DFT results

With DFT (r2SCAN), we obtain for MoYB4 (Pbam, orthorhombic) (T = 300 K) a frequency below which phonons contribute 50% of κ_L in 100 nm grains of 134 1/cm and a frequency below which phonons contribute 90% of κ_L in 100 nm grains of 217 1/cm.

With DFT (r2SCAN), we obtain for PtLa2O4 (Cmce, orthorhombic) (T = 600 K) a frequency below which phonons contribute 50% of κ_L in 100 nm grains of 80 1/cm and a frequency below which phonons contribute 90% of κ_L in 100 nm grains of 360 1/cm.